First-principles data

formula	functional	remark	migration activation energy E$_{a}$,m parallel to [1-100] [eV]	migration activation energy E$_{a}$,m parallel to [11-2-3] [eV]	lowest activation energy for migration along the boundary minus that in the bulk [eV]	migration barrier in the easiest direction minus the bulk's, plus the segregation energy [eV]
interstitial H diffusion along the (11-22) twin boundary in WC-type TaN	DFT-PBEsol	not checked against measurements	2.59	0.30	-1.36	-2.85